Computed values

With rev-vdW-DF2, we obtain for CH3C(CH2)NCCH2 surface species on a NiSi2(111) slab with silicon termination a d(C_ads–Si_surf), shortest of 1.90 Å, a d(C_ads–Ni_surf), shortest of 2.24 Å, a largest C-C bond length inside the adsorbate of 1.53 Å and a max. C-N bond length (adsorbate) of 1.38 Å.